rev-vdW-DF2 gives COOH adsorbed on (321)-oriented molybdenum after prior adsorption of 2.4 C₅H₅ groups per nm² (1.67 nm² of surface per periodic cell) (remark: the layer has a lower arrangement that the search missed) a nearest-neighbour O_ads–Mo_surf distance of 2.20 Å, a nearest-neighbour C_ads–Mo_surf distance of 2.10 Å, a maximum O-C bond length within the adsorbate of 1.37 Å and an intra-adsorbate O–H bond length of 0.98 Å.